Computed values

With the study of doping limits (r²SCAN+rVV10, against HSE06's band edges), we obtain for SnSbSe2Cl in Pnma a p-type doping limit above the valence-band top of 0.50 eV and a n-type doping limit below the conduction-band bottom of 0.584 eV.
Calculations on In3TeSe3 in R-3 with r²SCAN+rVV10 (remark: with most of the surface rearranged) yield an elongation of the equilibrium shape of 1, a flatness of the equilibrium shape of 2.25, a share of the equilibrium shape on its main form of face of 50 %, a mean surface energy of the equilibrium shape of 0.25 J/m², a formation energy of a 5 nm particle of -0.431 eV per atom and a sphericity of the equilibrium shape of 0.80.